We ran r2SCAN+SOC on KBiMgF6 in P-31c and found that its r2SCAN gap with the coupling is 4.42 eV.
We ran r2SCAN+rVV10 on Rb3InP2 in P-1 and found that its calculated band gap is 0.81 eV.
We ran r2SCAN meta-GGA on Zr2Pt3Au3 in R32 and found that its interband ε2 (3 eV) is 18 and its interband ε2 (5 eV) is 13.
When Ba2CeCo2O6 in C2/m is calculated with r2SCAN+U shifted to the HSE06 gap, the refractive index at 589 nm (at 26° from c) is 2.14, the refractive index at 589 nm (along b) is 2.15 and the refractive index at 589 nm (at 56° from a) is 2.24.
When Sr2YCo2GaO7 in Ima2 is calculated with r2SCAN+U, the field gradient Vzz (Co) is 7.21 ×10²¹ V/m², the field gradient's asymmetry (Co) is 0.97, the quadrupole coupling size (Co) is 73.2 MHz, the highest NQR line (Co) is 14.1 MHz, the field gradient Vzz (Ga) is -8.15 ×10²¹ V/m² and the field gradient's asymmetry (Ga) is 0.14.
We ran r2SCAN meta-GGA on Zr2CuZn in P4/mmm and found that its elastic constant (C11) is 165 GPa, its elastic constant (C12) is 83.0 GPa, its elastic constant (C13) is 107 GPa, its elastic constant (C33) is 140 GPa, its elastic constant (C44) is 42.2 GPa and its elastic constant (C66) is 8.2 GPa.
We ran r2SCAN+rVV10 on PaAsTe in I4/mmm and found that its sizes of spin moments (with spin-orbit coupling, Pa) is 0.30 μB.
We ran r2SCAN+U on Pu2O(PO4)2 in C222_1 and found that its energy of formation is -3.03 eV/atom.